DFT results

| Formula | Symmetry | Functional | Remark | Heat of formation [eV per atom] |
|---|---|---|---|---|
| YZrC2 | P4/mmm | RPA@r2SCAN | - | -0.51 |
| ScNi4Cu | F-43m | TM | - | -0.26 |
| Sr<sub>2</sub>FeCuO<sub>6</sub> | R-3 | rev-vdW-DF2 | doubtful: it includes the strain energy of another functional's geometry | -1.91 |
| CuSbTe<sub>2</sub> | Pnma | r²SCAN | - | -0.10 |
| CaAlAsO | P6<sub>3</sub>mc | r²SCAN | - | -2.08 |
| ScPt<sub>2</sub>In | I-4m2 | MACE-MPA-0 (machine-learned potential) | - | -0.87 |
| Cd<sub>2</sub>Hg<sub>2</sub>ZnTe<sub>5</sub> | R3m | LDA | - | -0.26 |
| K<sub>4</sub>SSe | C2/m | r2SCAN+rVV10 | - | -1.17 |
| ScCuOS | P4/nmm | SCAN+rVV10 | - | -2.17 |
| Hf<sub>2</sub>CSe | R3m | MACE-MPA-0 (machine-learned potential) | - | -1.17 |
| KTaAs2 | I-42d | PET-MAD-S 1.6 (machine-learned potential) | - | -0.34 |
| ScPO4 | P21/c | r2SCAN+D3(BJ) | - | -2.78 |